Simulation summary

tetragonal CaCuSF [#129] (temperature: 300, bands: hse06, carriers: electrons, doping: 19) was studied in r2SCAN's bands fitted to HSE06's (without spin-orbit coupling), where its band gap of the bands used, in HSE06 equals 2.91 eV.

monoclinic Zn3TeSe2 [#9] (temperature: 900, bands: hse06, carriers: holes, doping: 19) was studied in r2SCAN's bands fitted to HSE06's (without spin-orbit coupling), where its band gap of the bands used, in HSE06 equals 2.13 eV.

Within r2SCAN's bands fitted to HSE06's (without spin-orbit coupling), monoclinic W2SbAs3O12 [#6] (temperature: 900, bands: hse06, carriers: electrons, doping: 19) is found to have a band gap of the bands used, in HSE06 of 3.36 eV.

InGaAsP [R3m] (temperature: 600, bands: hse06, carriers: holes, doping: 19) was studied in r2SCAN's bands fitted to HSE06's (without spin-orbit coupling), where its band gap of the bands used, in HSE06 equals 0.84 eV.